Computed values

C-type gallium metaphosphate by r2SCAN meta-GGA → shortest P–O distance 1.48 Å, shortest Ga–O distance 1.92 Å
AlAsS₄ in No. 82 by r2SCAN+rVV10 → shortest As–S distance 2.18 Å, shortest Al–S distance 2.26 Å
LaCu₂Sn₂ in No. 129 by r2SCAN meta-GGA → shortest Cu–Sn distance 2.55 Å, shortest La–Cu distance 3.38 Å
La₄PdZn in No. 124 by r2SCAN meta-GGA → shortest La–Pd distance 3.16 Å, shortest La–Zn distance 3.23 Å
Ca2Rh4SnSb3 in P-4m2 by r2SCAN meta-GGA → shortest Rh–Sb distance 2.56 Å, shortest Rh–Sn distance 2.63 Å, shortest Ca–Sb distance 3.35 Å
Ti(IO3)2F2 in P21 by r2SCAN+rVV10 → shortest I–O distance 1.81 Å, shortest Ti–F distance 1.85 Å
Cs₂Be₂S₃ in No. 15 by r2SCAN+rVV10 → shortest Be–S distance 1.99 Å, shortest Cs–S distance 3.49 Å
ordered Ba₀.₅Ca₀.₅S in No. 129 by r2SCAN+rVV10 → shortest Ca–S distance 2.76 Å, shortest Ba–S distance 3.06 Å
YRhSn in No. 62 by r2SCAN meta-GGA → shortest Rh–Sn distance 2.68 Å, shortest Y–Rh distance 2.88 Å
NaNpGeO5 in C2/c by r2SCAN+U → shortest Ge–O distance 1.75 Å, shortest Np–O distance 2.08 Å, shortest Na–O distance 2.37 Å
Sc₅MgAl₃ in No. 193 by r2SCAN meta-GGA → shortest Sc–Al distance 2.83 Å, Mg–Mg nearest-neighbor distance 3.03 Å, Sc–Sc nearest-neighbor distance 3.03 Å
Rb2Y2UTe6 in C2/m by r2SCAN+rVV10 → shortest U–Te distance 3.07 Å, shortest Y–Te distance 3.08 Å, shortest Rb–Te distance 3.63 Å
Cu₂Nb₃Se₆ in No. 36 by r2SCAN meta-GGA → shortest Cu–Se distance 2.32 Å, shortest Nb–Se distance 2.59 Å
ThRu₂GeSi in No. 107 by r2SCAN meta-GGA → shortest Ru–Si distance 2.37 Å, shortest Ru–Ge distance 2.46 Å, shortest Th–Ru distance 3.20 Å
Au₂GaSn in No. 59 by r2SCAN meta-GGA → shortest Au–Ga distance 2.65 Å, shortest Au–Sn distance 2.84 Å
V12Si3P in Pmmm by r2SCAN meta-GGA → V–V nearest-neighbor distance 2.29 Å, shortest V–P distance 2.58 Å, shortest V–Si distance 2.60 Å